Simulation summary

| Formula | Case | Functional | Remark | Quadrupole coupling C_Q of ¹⁷O [MHz] | Field-gradient asymmetry η |
|---|---|---|---|---|---|
| amorphous InGaZnO₄ quenched at 270 K/ps | O atom (bonded to 1 In, 2 Ga and 1 Zn at 1.90 to 2.47 Å), sample 1, generated by quenching, no defect introduced | r2SCAN | such values missed their lab check; a learned potential made the glass | 2.63 | 0.45 |